First-principles data

TASK gives GeCoSi [Pnma, orthorhombic] a N(E) within ~0.4 eV of E$_{F}$ of 0.483 states/eV per atom.
PBEsol predicts that Sc$_{3}$Hf$_{2}$ZrIr$_{6}$ [Cmmm, orthorhombic] has a N(E) within ~0.4 eV of E$_{F}$ of 0.562 states/eV per atom.
PBEsol predicts that Mn3Pt5 [P2/m] (-1% biaxial strain in the (001) plane) has a N(E) within ~0.4 eV of E$_{F}$ of 0.681 states/eV per atom, a largest local spin magnetic moment μ$_{spin}$ of 3.566 μ_B, an E$_{strain}$ of 3.485 meV atom⁻¹ and a mean in-plane normal stress in the tension-positive convention of -3.977 GPa.
LDA predicts that WV$_{2}$MoSe$_{8}$ [Cm, monoclinic] has a N(E) within ~0.4 eV of E$_{F}$ of 0.434 states/eV per atom.
HSE06 predicts that CoNi2Pt3Al6 [Pm] has a N(E) within ~0.4 eV of E$_{F}$ of 0.287 states/eV per atom.
r2SCAN gives CrPd$_{8}$ [I4/mmm, tetragonal] (alternating spin-up and spin-down (101) planes) a N(E) within ~0.4 eV of E$_{F}$ of 1.274 states/eV per atom and a largest local spin magnetic moment μ$_{spin}$ of 3.224 μ_B.
PBEsol predicts that beta-NbPt$_{3}$ (under biaxial strain of -3.6% in the (010) plane, other dimensions fixed) has a N(E) within ~0.4 eV of E$_{F}$ of 0.482 states/eV per atom, an E$_{strain}$ of 93.40 meV atom⁻¹ and a mean in-plane normal stress in the tension-positive convention of -29.44 GPa.
GAM predicts that W$_{6}$CoPtNi$_{4}$ [Amm2, orthorhombic] has a N(E) within ~0.4 eV of E$_{F}$ of 0.809 states/eV per atom.
r2SCAN predicts that Ca2Cu6P5 [I4/mmm] (-1.6% biaxial strain in the (001) plane) has a N(E) within ~0.4 eV of E$_{F}$ of 0.189 states/eV per atom, an E$_{strain}$ of 4.723 meV atom⁻¹ and a mean in-plane normal stress in the tension-positive convention of -2.945 GPa.
mBEEF gives Co$_{6}$NiTa$_{2}$Si$_{2}$ [P3m1, trigonal] a N(E) within ~0.4 eV of E$_{F}$ of 0.796 states/eV per atom.
r2SCAN predicts that Cr4MgGa [P4/nmm] (on the lattice of Cr4AlGa) (remark: doubtful: the cells may be in different spin or electronic states, so their differences needn't come from the stated change) has a N(E) within ~0.4 eV of E$_{F}$ of 0.360 states/eV per atom, a G$_{H}$ of 118.0 GPa, a Young's modulus (Voigt–Reuss–Hill average) of 293.2 GPa, a C$_{11}$ of 350.0 GPa, a C$_{12}$ of 135.9 GPa and a C$_{13}$ of 123.2 GPa.
rVV10 gives WReS$_{2}$Te$_{2}$ [Cm, monoclinic] (pressure: 4 GPa) a N(E) within ~0.4 eV of E$_{F}$ of 0.239 states/eV per atom.
optB88-vdW gives TaW$_{3}$Se$_{8}$ [Pmm2, orthorhombic] (under biaxial strain of +1.6% in the (010) plane, other dimensions fixed) a N(E) within ~0.4 eV of E$_{F}$ of 0.289 states/eV per atom.
r2SCAN gives VW$_{4}$Ge$_{3}$ [I4/mcm, tetragonal] (-1.5% biaxial strain parallel to (001)) (remark: doubtful: the average over energy may be far from the value at the Fermi level itself, and can even change the other way) a N(E) within ~0.4 eV of E$_{F}$ of 0.501 states/eV per atom.
AM05 predicts that Y$_{3}$NiLiCuAl$_{3}$ [P-62c, hexagonal] (+2.4% biaxial strain parallel to (0001)) has a N(E) within ~0.4 eV of E$_{F}$ of 0.813 states/eV per atom.
PBEsol predicts that Ti$_{8}$CoIr [P2$_{1}$/m, monoclinic] (under +1.5% shear between [001] and [100]) has a N(E) within ~0.4 eV of E$_{F}$ of 1.265 states/eV per atom, an E$_{strain}$ of 0.685 meV atom⁻¹ and a tangential stress of 0.961 GPa.
SOGGA predicts that Ba$_{3}$NiRu$_{2}$Ir$_{3}$As$_{6}$ [F222, orthorhombic] (under biaxial strain of +2.4% in the (100) plane, other dimensions fixed) has a N(E) within ~0.4 eV of E$_{F}$ of 0.614 states/eV per atom.
vdW-DF-cx predicts that Sc$_{2}$Ir$_{11}$AuIn$_{2}$ [I4/mmm, tetragonal] has a N(E) within ~0.4 eV of E$_{F}$ of 0.927 states/eV per atom.
PBEsol gives Fe$_{3}$CoPd$_{2}$Ni$_{6}$ [P4mm, tetragonal] a N(E) within ~0.4 eV of E$_{F}$ of 0.846 states/eV per atom, a spin polarization around the Fermi energy of -57.29 % and a largest local spin magnetic moment μ$_{spin}$ of 2.976 μ_B.
r2SCAN gives U$_{4}$B$_{3}$C$_{5}$ [Pmm2, orthorhombic] (ε_[100] = +2.4%, uniaxial) a N(E) within ~0.4 eV of E$_{F}$ of 1.174 states/eV per atom, an E$_{strain}$ of 4.816 meV atom⁻¹ and a uniaxial stress (+ tensile, − compressive) of 5.116 GPa.
HSE06 gives Nb2WReS8 [Pmm2] (on the lattice of Nb2WReSe8) a N(E) within ~0.4 eV of E$_{F}$ of 0.224 states/eV per atom, a spin polarization around the Fermi energy of -44.37 % and a largest local spin magnetic moment μ$_{spin}$ of 0.548 μ_B.
r2SCAN gives Pt$_{2}$CoPdNi$_{4}$Si$_{4}$ [Amm2, orthorhombic] a N(E) within ~0.4 eV of E$_{F}$ of 0.335 states/eV per atom.
r2SCAN+rVV10 predicts that CaPd$_{4}$O$_{8}$ [R-3m, rhombohedral] (+3% biaxial strain parallel to (0001)) (remark: doubtful: the average over energy may be far from the value at the Fermi level itself, and can even change the other way) has a N(E) within ~0.4 eV of E$_{F}$ of 0.705 states/eV per atom.
PBEsol predicts that SnCd$_{3}$Se$_{4}$ [P2/c, monoclinic] has a N(E) within ~0.4 eV of E$_{F}$ of 0.106 states/eV per atom and an energy relative to the I4/mmm ordering of -10.27 meV atom⁻¹.